r2SCAN+rVV10 predicts that (B + F)-doped rutile TiO$_2$ (16-f.u. cell, 1 Ti replaced with B, 1 O replaced with F) (lowest arrangement found, stress-free, space group P1) (remark: not checked against measurements; the rutile cell can't hold a distortion that may lower it) has an average length of the bonds to titanium of 1.945 Å, a minimum first-shell bond length R$_{min}$ of Ti of 1.765 Å, an effective number of nearest neighbors around Ti of 5.8, a maximum deviation of titanium from its ideal crystallographic position of 0.20 Å, an average length of the bonds to boron of 1.390 Å and a minimum first-shell bond length R$_{min}$ of B of 1.378 Å.
r2SCAN+rVV10 predicts that (Zn + F)-doped rutile TiO$_2$ (16-f.u. cell, 1 Ti replaced with Zn, 2 O replaced with F) (lowest arrangement found, stress-free, space group C2/m) (remark: not checked against measurements) has an average length of the bonds to titanium of 1.949 Å, a minimum first-shell bond length R$_{min}$ of Ti of 1.829 Å, an effective number of nearest neighbors around Ti of 5.9, a maximum deviation of titanium from its ideal crystallographic position of 0.17 Å, an average length of the bonds to zinc of 2.032 Å and a minimum first-shell bond length R$_{min}$ of Zn of 2.007 Å.